{"formula": "WRuN2", "sg": "P3m1", "xc": "DFT-PBEsol", "single-crystal elastic constant C13 [GPa]": 262.3, "single-crystal elastic constant C33 [GPa]": 614.0, "single-crystal elastic constant C44 [GPa]": 58.37, "directionally averaged bare plasma frequency [eV]": 4.758, "Drude plasma frequency for light polarized in the basal plane [eV]": 4.600, "bare c-axis plasma frequency ωp,c [eV]": 5.061}
{"formula": "CsCdP", "sg": "P-6m2, #187", "xc": "DFT-PBEsol", "mean atomic volume [Å³ per atom]": 31.5}
{"formula": "ordered Cd0.25Zn0.75Se0.25Te0.75", "sg": "Amm2, #38", "case": "+1% biaxial (010) strain at constant perpendicular cell length", "xc": "DFT (r2SCAN)", "remark": "doubtful", "total (electronic + ionic) dielectric constant": 10.8}
{"formula": "PdSi", "sg": "P2_13, #198", "observed": "PdSi (MnP type, Pnma): density = 7.76 g/cm³", "xc": "DFT-PBEsol", "ρ [g cm⁻³]": 7.978, "mean nearest-neighbour distance [Å]": 2.556, "cell parameter a [Å]": 4.820, "average distance from the Si site to its 13 nearest neighbors [Å]": 2.764}
{"formula": "Ti2TaSi3", "sg": "Pmmm, #47", "xc": "PBEsol+DMFT", "maximum dynamically screened moment of a d shell in the paramagnetic state [Bohr magnetons]": 0.116, "maximum short-time (τ = 0) d-shell moment [Bohr magnetons]": 1.608, "effective mass enhancement": 1.100}
{"formula": "InBPSb", "sg": "R3m, #160", "xc": "DFT (r2SCAN)", "remark": "without LO-TO splitting", "maximum zone-center phonon frequency (no LO-TO splitting) [cm⁻¹]": 731}
{"formula": "CsRb2NbSe3Te", "sg": "Cm, #8", "case": "+3% [010] uniaxial strain", "xc": "hybrid DFT (HSE06)", "lowest optical-branch frequency at the BZ center (negative for an imaginary mode) [cm⁻¹]": 22.45}
{"formula": "ordered Cd0.2Zn0.8Se0.8Te0.2", "sg": "Imm2, #44", "case": "at p = 0.5 GPa", "xc": "MACE-MPA-0+D3(BJ) (machine-learned potential)", "remark": "without LO-TO splitting", "maximum zone-center phonon frequency (no LO-TO splitting) [cm⁻¹]": 234}